Computed values

Formula, Space group, Functional, Mean electron mass [electron masses]
Cd₃MgSTe₃, R3m, PBEsol, 0.09